Simulation summary

At the HSE06 level, neutral antisite Rh on the Sc sublattice in LaRhScSi2 (space group I-4m2) (25-atom simulation cell) shows an electronic DOS in a window of about ±0.4 eV centered on the Fermi energy of 0.297 states/eV per atom.

At the PBEsol level, a Se-for-N substitution in Co4N (space group Pm-3m) (1-in-8 replacement) shows an electronic DOS in a window of about ±0.4 eV centered on the Fermi energy of 1.178 states/eV per atom, a near-EF spin polarization of -67.51 %, a net magnetic moment of the simulation cell (spin only) of 46.16 Bohr magnetons and a highest spin magnetic moment among all atomic sites of 1.944 Bohr magnetons.

At the vdW-DF3-opt1 level, Tl substituting for Al in AuAl (space group Pnma) (12.5% Tl) shows an electronic DOS in a window of about ±0.4 eV centered on the Fermi energy of 0.244 states/eV per atom.

At the LDA level, IrMoTiZr (space group F-43m) shows an electronic DOS in a window of about ±0.4 eV centered on the Fermi energy of 0.771 states/eV per atom.

According to BEEF-vdW, FeMo3Nb4 (space group Pmmm) has an electronic DOS in a window of about ±0.4 eV centered on the Fermi energy of 0.720 states/eV per atom, a near-EF spin polarization of 9.05 % and a highest spin magnetic moment among all atomic sites of 0.749 Bohr magnetons.

According to PBEsol, a Nb-for-Ge substitution in beta-Ge2Mo (space group I4/mmm) (1-in-18 replacement) has an electronic DOS in a window of about ±0.4 eV centered on the Fermi energy of 0.312 states/eV per atom.

According to r2SCAN, a neutral Cr-on-Ti antisite in Cr2TiHf2N5 (space group R-3m) (40-atom cell) has an electronic DOS in a window of about ±0.4 eV centered on the Fermi energy of 0.300 states/eV per atom, a near-EF spin polarization of -1.41 % and a highest spin magnetic moment among all atomic sites of 2.545 Bohr magnetons.

At the mBEEF level, a neutral vacancy on the W sublattice (next to 3 Hf, 12 V and 1 W) in HfV8W3 (space group P3m1) (36-atom simulation cell) shows an electronic DOS in a window of about ±0.4 eV centered on the Fermi energy of 0.973 states/eV per atom.

According to r2SCAN, a Ca-for-Pt substitution in moncheite (PtTe2) (1-in-18 replacement) has an electronic DOS in a window of about ±0.4 eV centered on the Fermi energy of 0.320 states/eV per atom.

According to rev-vdW-DF2, MoN6Nb2Zr3 (space group P-6m2) has an electronic DOS in a window of about ±0.4 eV centered on the Fermi energy of 0.445 states/eV per atom.

According to HSE12s, Cu8MgY3 (space group Cm) has an electronic DOS in a window of about ±0.4 eV centered on the Fermi energy of 0.479 states/eV per atom.

At the r2SCAN level, ordered PbSi1.5Ge2.5 (space group Imm2) shows an electronic DOS in a window of about ±0.4 eV centered on the Fermi energy of 0.099 states/eV per atom and a PbSi4–PbGe4 mixing energy (Imm2 endmembers as reference) of -4.552 meV/atom.